DFT results

MoReS4, freestanding sheet / DFT-LDA / WF: 4.67 eV
NbWS4, freestanding sheet / r2SCAN meta-GGA / WF: 6.03 eV
NbWS2Se2, freestanding sheet, strained +0.75% along both in-plane axes / RPBE (remark: doubtful) / WF: 5.67 eV
TaSe2, sheet / DFT (PBE) / WF: 4.65 eV
TiVP2S6, sheet, +1.6% biaxial strain in its plane / DFT-LDA / WF: 4.52 eV
Nb2Se3S, sheet, +2.25% biaxial strain in its plane / r2SCAN meta-GGA / WF: 5.82 eV
Ta2SiSe2, sheet / DFT (PBE) / WF: 4.83 eV
Ti2Sn2SSe7, sheet, on the lattice of Zr2Sn2SSe7 / DFT (PBEsol) / WF: 5.92 eV